{"formula": "ordered Si0.5Ge0.5S2", "sg": "Pbcm, no. 57", "case": "(2,2) superlattice", "xc": "r2SCAN+D3(BJ)", "hole effective mass (harmonic mean over directions) [mₑ]": 1.650}
{"formula": "MoWSSe3", "sg": "P3m1, no. 156", "case": "(1,1) superlattice", "xc": "r2SCAN+rVV10", "hole effective mass (harmonic mean over directions) [mₑ]": 0.769}